Calculated properties

Crystal, Symmetry, System, measured, Functional, Remark, Result
rhombohedral AlSSeTl, "R3m, #160", "neutral vacancy on the S sublattice (V_S), 28-atom cell", -, GGA-PBEsol, -, average outward relaxation of the first-neighbor shell around the defect 0.320 Å; largest displacement of a host atom 0.329 Å
HfO2, -, "film, in (100) orientation,, about 8 Å thick", -, HSE06@PBE, -, computed electronic band gap 5.89 eV
zinc-blende GeSi, -, -, "Si0.5Ge0.5 (alloy, amorphous): optical gap = 1.45 eV (film, hydrogenated a-Si,Ge:H, about 50 at.% Ge, glow discharge, Tauc plot)", PBE0, -, computed electronic band gap 1.80 eV
monoclinic Hf2S2Se4Ta, "Cm, #8", -, -, PBE+D3(BJ), -, mean interlayer d-spacing 6.022 Å
monoclinic Fe2Ni3, "C2/m, #12", "(100) facet, 3.5 Å film", -, r²SCAN, -, N(E) within ~0.2 eV of E_F 0.708 states/eV per atom; spin polarisation near the Fermi level -58.35 %; largest atomic spin magnetic moment 3.053 μB
orthorhombic Mo3RuSi8, "Cmmm, #65", "neutral vacancy on the Si sublattice (V_Si) (next to 3 Mo, 1 Ru and 4 Si), 24-atom cell", -, GGA-PBEsol, -, N(E) within ~0.4 eV of E_F 0.425 states/eV per atom
trigonal MoNbS8W2, "P3m1, #156", "neutral vacancy on the S sublattice (V_S) (site 7 of 8), 36-atom cell, from the pure elements", -, MACE-MPA-0 (machine-learned potential), doubtful: it includes the strain energy of another functional's geometry, defect formation enthalpy ΔH_f 2.37 eV
monoclinic Hf3SSe7Zr, "Cm, #8", "two-dimensional crystal, 1 layer", -, PBE+D3(BJ), -, CBM effective mass 0.31 mₑ